First-principles data

RPA+ on HSE06's orbitals gives Ag_{i} diffusion in 3C-SiC (1+ charge state) (remark: this method missed its lab check) a 3D migration barrier of 1.17 eV.

HSE06 predicts that Pd_{i} diffusion in rutile SnO2 (2+ charge state) has a [0 0 1] migration barrier of 0.92 eV.

r2SCAN+rVV10 on a learned potential's paths predicts that Mg_{i} diffusion in ordered Mg0.75Cd0.25Te (space group P-43m) (ion charge: 2, path: the easiest) has an E_m of 0.75 eV.

r²SCAN predicts that Be_{i} diffusion in bixbyite In2O3 (2+ charge state) has a 3D migration barrier of 1.65 eV.